First-principles data

| compound | system | method | remark | reaction energy (each species adsorbed separately) [eV] |
|---|---|---|---|---|
| the reaction Ru(dmbd)(CO)3* + O* → Ru(CH3C(CH)C(CH2)CH3)(CO)3* + OH* on Ru(0001) | dmbd: 2,3-dimethylbutadiene | rev-vdW-DF2 | this method puts whole depositions too far uphill; a ligand is bound by another atom than usual | 0.40 |
| surface reaction MoO(ads) → Mo(ads) + O(ads) on Mo(110) | - | r2SCAN+rVV10//rev-vdW-DF2 | this method puts whole depositions too far uphill | -0.45 |